Computed values

## Mn-Fe-Pd-Ni compound Mn2FePdNi2 (space group No. 99)
BEEF-vdW results
net magnetization: 2.02 μB/atom

## La-Pt-Ni-In compound La2Pt3NiIn2 (space group No. 156), (11-20) surface, 11.4 Å thick layer
BEEF-vdW results
density of states within about 0.2 eV of the Fermi energy: 0.517 states/eV per atom

## CdZn2S3 (space group R3m), Ga substituting for Zn (site 1 of 2), 1 in 8
HSE06 results
remark: doubtful: it includes the strain energy of another functional's geometry
substitution energy E_sub: 1.73 eV

## YMoN3 (yttrium molybdenum nitride) (space group No. 11)
HSE06 results
formation energy from the elements: -0.95 eV atom⁻¹

## BaNi2Ge (barium nickel germanide) (space group No. 166), (11-20) surface, 8.2 Å thick layer
MACE-MPA-0 (machine-learned potential) results
specific surface energy: 0.86 J/m²

## NbO (space group Pm-3m), As substituting for Nb, 1 in 12
HSE06 results
density of states within about 0.4 eV of the Fermi energy: 0.199 states/eV per atom

## Au-Ag-Sn compound Au4Ag4Sn (space group No. 139)
HISS results
density of states within about 0.4 eV of the Fermi energy: 0.226 states/eV per atom

## Ti-Nb-V compound TiNbV4 (space group No. 216)
r²SCAN results
density of states within about 0.4 eV of the Fermi energy: 1.662 states/eV per atom